First-principles data

Calculations on AlN4Sc3 (I4/mmm) (ε_biax = -1% in the (001) plane) with PBEsol yield a strain perpendicular to the (001) plane of 0.601 %.